Simulation summary

| Crystal | Symmetry | Case | Method | Remark | Interaction energy of the pair (negative for attraction) [eV] |
|---|---|---|---|---|---|
| tetragonal FeIr<sub>3</sub>Ag<sub>2</sub>Rh<sub>10</sub> | P4mm, tetragonal | middle pair | PET-OMat-S (machine-learned potential) | - | 0.366 |
| rhombohedral Cd<sub>9</sub>SnSe<sub>8</sub> | R3m, rhombohedral | large pair separation | r2SCAN+D3(BJ)-ATM | doubtful: it includes the strain energy of another functional's geometry | -0.212 |
| monoclinic Sr<sub>2</sub>TaNb<sub>4</sub>CO<sub>8</sub> | C2, monoclinic | large pair separation | optB88-vdW | doubtful: it includes the strain energy of another functional's geometry | -0.135 |
| triclinic Cs<sub>7</sub>KCd<sub>4</sub>Pb<sub>4</sub> | P1, triclinic | large pair separation | r2SCAN+rVV10 | - | -0.023 |
| monoclinic Fr<sub>5</sub>RbH<sub>2</sub>Cl<sub>4</sub> | Cm, monoclinic | middle pair | r2SCANh | doubtful: it includes the strain energy of another functional's geometry | -0.068 |
| tetragonal Rh<sub>8</sub>Al<sub>7</sub>Sb | I4/mmm, tetragonal | small pair separation | HSE06 | doubtful: it includes the strain energy of another functional's geometry | -0.510 |
| Cs3Li3Fe3AsS5 | P1 | middle pair | PBEsol | - | 0.025 |
| triclinic Ge<sub>2</sub>Si<sub>13</sub>As | P1, triclinic | large pair separation | PET-OMAD-S (machine-learned potential) | - | 0.271 |
| monoclinic Zn<sub>4</sub>Ge<sub>4</sub>SiAs<sub>7</sub> | C2, monoclinic | large pair separation | PET-MAD-S 1.6 (machine-learned potential) | - | 0.088 |
| triclinic Mg<sub>2</sub>Cd<sub>4</sub>Hg<sub>2</sub>AsTe<sub>7</sub> | P1, triclinic | middle pair | PET-MAD-S 1.6+D3(BJ) (machine-learned potential) | - | 0.272 |
| Zr<sub>6</sub>PS<sub>9</sub>Te<sub>2</sub> | - | two-dimensional crystal, middle pair | PBEsol | doubtful: the reference from which the result counts may be unsound | -0.318 |
| triclinic Ge<sub>14</sub>Sb<sub>2</sub>Se<sub>19</sub> | P1, triclinic | small pair separation | HISS | doubtful: it includes the strain energy of another functional's geometry | -1.271 |